Calculations on orthorhombic ZrTi<sub>3</sub>O<sub>8</sub> [Cmmm, #65] ([100]–[010] shear strain: +1.5%) with GGA-PBE yield a hole mass (harmonic mean over directions) of 2.617 m_e.

In experiments on unstrained TiO2 (anatase, I41/amd), the hole mass is 0.8 m_e (298 K). With GGA-PBEsol, we obtain for tetragonal TiO<sub>2</sub> [P4<sub>2</sub>/mnm, #136] (cell parameters taken from SnO<sub>2</sub>) a hole mass (harmonic mean over directions) of 2.149 m_e.

With GLLB-SC, we obtain for trigonal BaCa<sub>2</sub>F<sub>6</sub> [P-3m1, #164] (remark: doubtful) a hole mass (harmonic mean over directions) of 2.825 m_e.

With r²SCAN, we obtain for CsLaNb2O7 [P4/mmm] a hole mass (harmonic mean over directions) of 1.553 m_e.

Calculations on rhombohedral MgCdSn<sub>2</sub>O<sub>6</sub> [R3, #146] (+2% uniaxial strain parallel to [1-100]) with GGA-PBEsol yield a hole mass (harmonic mean over directions) of 2.182 m_e, an energy relative to the unstrained cell of 2.805 meV/atom and a uniaxial stress, positive in tension of 3.837 GPa.

Calculations on tetragonal Th<sub>2</sub>N<sub>2</sub>Te [I4/mmm, #139] with mBJ yield a hole mass (harmonic mean over directions) of 0.430 m_e.

Calculations on MgSiAs2 [Pna21] with GGA-PBEsol yield a hole mass (harmonic mean over directions) of 0.279 m_e.

Calculations on trigonal InGaAlP<sub>3</sub> [P3m1, #156] with GGA-PBE yield a hole mass (harmonic mean over directions) of 0.239 m_e.